- tetragonal HoTiGe [P4/nmm]: DFT (r2SCAN) plasma frequency ωp 2.83 eV, Fermi-surface rms average of vF 4.12 ×10⁵ m/s, bulk resistivity × electron mean free path 26.2 ×10⁻¹⁶ Ω m², plasma frequency along the direction where it is lowest 1.67 eV, maximum plasma energy ħω_p 3.26 eV, product of bulk resistivity and mean free path (ρ0λ) along the optimal axis 20.0 ×10⁻¹⁶ Ω m²
- NiPd4In5 [P4/mmm]: DFT (r2SCAN) plasma frequency ωp 7.24 eV, Fermi-surface rms average of vF 10.2 ×10⁵ m/s, bulk resistivity × electron mean free path 9.67 ×10⁻¹⁶ Ω m², plasma frequency along the direction where it is lowest 6.86 eV, maximum plasma energy ħω_p 7.42 eV, product of bulk resistivity and mean free path (ρ0λ) along the optimal axis 9.13 ×10⁻¹⁶ Ω m²
- orthorhombic RbZr2Se6 [Immm]: r2SCAN+rVV10 plasma frequency ωp 4.35 eV, Fermi-surface rms average of vF 15.7 ×10⁵ m/s, bulk resistivity × electron mean free path 41.6 ×10⁻¹⁶ Ω m², plasma frequency along the direction where it is lowest 0.09 eV, maximum plasma energy ħω_p 7.52 eV, product of bulk resistivity and mean free path (ρ0λ) along the optimal axis 13.9 ×10⁻¹⁶ Ω m²
- hexagonal Sc3NiGa3Sn2 [P-62m]: DFT (r2SCAN) plasma frequency ωp 3.51 eV, Fermi-surface rms average of vF 3.87 ×10⁵ m/s, bulk resistivity × electron mean free path 17.0 ×10⁻¹⁶ Ω m², plasma frequency along the direction where it is lowest 3.02 eV, maximum plasma energy ħω_p 3.73 eV, product of bulk resistivity and mean free path (ρ0λ) along the optimal axis 15.5 ×10⁻¹⁶ Ω m²
- rhombohedral Sc3ZrAu4 [R-3m]: DFT (r2SCAN) plasma frequency ωp 4.30 eV, Fermi-surface rms average of vF 3.96 ×10⁵ m/s, bulk resistivity × electron mean free path 11.6 ×10⁻¹⁶ Ω m², plasma frequency along the direction where it is lowest 4.20 eV, maximum plasma energy ħω_p 4.49 eV, product of bulk resistivity and mean free path (ρ0λ) along the optimal axis 10.6 ×10⁻¹⁶ Ω m²
- triclinic Cu2V3Sb(PO4)6 [P1]: r2SCAN+U plasma frequency ωp 0.25 eV, Fermi-surface rms average of vF 0.27 ×10⁵ m/s, bulk resistivity × electron mean free path 236 ×10⁻¹⁶ Ω m², plasma frequency along the direction where it is lowest 0.15 eV, maximum plasma energy ħω_p 0.32 eV, product of bulk resistivity and mean free path (ρ0λ) along the optimal axis 141 ×10⁻¹⁶ Ω m²
- orthorhombic PtAuZn2 [Pmm2]: DFT (r2SCAN) plasma frequency ωp 7.89 eV, Fermi-surface rms average of vF 11.9 ×10⁵ m/s, bulk resistivity × electron mean free path 9.61 ×10⁻¹⁶ Ω m², plasma frequency along the direction where it is lowest 5.88 eV, maximum plasma energy ħω_p 8.87 eV, product of bulk resistivity and mean free path (ρ0λ) along the optimal axis 7.65 ×10⁻¹⁶ Ω m²
- monoclinic ZnAl5 [Cm]: DFT (r2SCAN) plasma frequency ωp 11.10 eV, Fermi-surface rms average of vF 14.2 ×10⁵ m/s, bulk resistivity × electron mean free path 5.94 ×10⁻¹⁶ Ω m², plasma frequency along the direction where it is lowest 10.50 eV, maximum plasma energy ħω_p 11.70 eV, product of bulk resistivity and mean free path (ρ0λ) along the optimal axis 5.45 ×10⁻¹⁶ Ω m²
- monoclinic Sc4Ta2C3S3 [C2/c]: DFT (r2SCAN) plasma frequency ωp 3.29 eV, Fermi-surface rms average of vF 3.95 ×10⁵ m/s, bulk resistivity × electron mean free path 19.2 ×10⁻¹⁶ Ω m², plasma frequency along the direction where it is lowest 1.28 eV, maximum plasma energy ħω_p 3.97 eV, product of bulk resistivity and mean free path (ρ0λ) along the optimal axis 13.6 ×10⁻¹⁶ Ω m²
- tetragonal La2Cu3AgGa4 [P-4m2]: DFT (r2SCAN) plasma frequency ωp 4.88 eV, Fermi-surface rms average of vF 5.26 ×10⁵ m/s, bulk resistivity × electron mean free path 11.9 ×10⁻¹⁶ Ω m², plasma frequency along the direction where it is lowest 4.22 eV, maximum plasma energy ħω_p 5.17 eV, product of bulk resistivity and mean free path (ρ0λ) along the optimal axis 10.5 ×10⁻¹⁶ Ω m²
- ZrMnAl [Imma]: DFT (r2SCAN) plasma frequency ωp 3.29 eV, Fermi-surface rms average of vF 3.23 ×10⁵ m/s, bulk resistivity × electron mean free path 16.1 ×10⁻¹⁶ Ω m², plasma frequency along the direction where it is lowest 2.86 eV, maximum plasma energy ħω_p 3.70 eV, product of bulk resistivity and mean free path (ρ0λ) along the optimal axis 13.1 ×10⁻¹⁶ Ω m²
- trigonal Sr3CeFe2O9 [P-3m1]: r2SCAN+U plasma frequency ωp 1.54 eV, Fermi-surface rms average of vF 4.22 ×10⁵ m/s, bulk resistivity × electron mean free path 92.1 ×10⁻¹⁶ Ω m², plasma frequency along the direction where it is lowest 1.37 eV, maximum plasma energy ħω_p 1.62 eV, product of bulk resistivity and mean free path (ρ0λ) along the optimal axis 84.2 ×10⁻¹⁶ Ω m²
- orthorhombic Ca2InSn3 [Cmmm]: DFT (r2SCAN) plasma frequency ωp 5.79 eV, Fermi-surface rms average of vF 9.22 ×10⁵ m/s, bulk resistivity × electron mean free path 14.6 ×10⁻¹⁶ Ω m², plasma frequency along the direction where it is lowest 4.75 eV, maximum plasma energy ħω_p 6.77 eV, product of bulk resistivity and mean free path (ρ0λ) along the optimal axis 11.2 ×10⁻¹⁶ Ω m²
- monoclinic La5Au2 [C2/c]: DFT (r2SCAN) plasma frequency ωp 1.88 eV, Fermi-surface rms average of vF 2.11 ×10⁵ m/s, bulk resistivity × electron mean free path 31.7 ×10⁻¹⁶ Ω m², plasma frequency along the direction where it is lowest 1.77 eV, maximum plasma energy ħω_p 1.96 eV, product of bulk resistivity and mean free path (ρ0λ) along the optimal axis 28.9 ×10⁻¹⁶ Ω m²
- CaZnGa4 [Cmcm]: DFT (r2SCAN) plasma frequency ωp 5.29 eV, Fermi-surface rms average of vF 8.30 ×10⁵ m/s, bulk resistivity × electron mean free path 15.7 ×10⁻¹⁶ Ω m², plasma frequency along the direction where it is lowest 4.73 eV, maximum plasma energy ħω_p 5.96 eV, product of bulk resistivity and mean free path (ρ0λ) along the optimal axis 13.2 ×10⁻¹⁶ Ω m²
- trigonal Zr4CSb2As [P-3m1]: DFT (r2SCAN) plasma frequency ωp 3.16 eV, Fermi-surface rms average of vF 4.00 ×10⁵ m/s, bulk resistivity × electron mean free path 20.5 ×10⁻¹⁶ Ω m², plasma frequency along the direction where it is lowest 2.79 eV, maximum plasma energy ħω_p 3.33 eV, product of bulk resistivity and mean free path (ρ0λ) along the optimal axis 18.5 ×10⁻¹⁶ Ω m²